First-principles data

4H-SiC (P6_3mc), Fe-for-Si substitution (FeSi), 4H structure, defect on Si_h with net charge +2 and 2 unpaired electrons, carrier scattering not included, mean over crystal directions / HSE06 (partly with r2SCAN force constants) + T-matrix and Boltzmann transport (remark: the same calculation in r2SCAN missed its lab check on dopants that give free carriers; the defect's scattering is probably a little low; leaves out scattering by the defect's spin or reorientation; from a small supercell, whose images affect the defect strongly) / defect concentration for a 10% reduction in lattice thermal conductivity at 300 K 5e+18 cm⁻³ / defect concentration for a 50% reduction in lattice thermal conductivity at 300 K 8.9e+19 cm⁻³
Si, Ni on a lattice site (NiSi), -1 charge state with 1 unpaired e⁻, excluding scattering by free carriers / r2SCAN + T-matrix and Boltzmann transport (remark: this method missed its lab check on dopants that give free carriers; leaves out scattering by the defect's spin or reorientation; rough, as its electronic state depends on the k-points; sensitive to a small gap between the defect's levels) / defect concentration for a 10% reduction in lattice thermal conductivity at 300 K 1.1e+18 cm⁻³ / defect concentration for a 50% reduction in lattice thermal conductivity at 300 K 2.5e+19 cm⁻³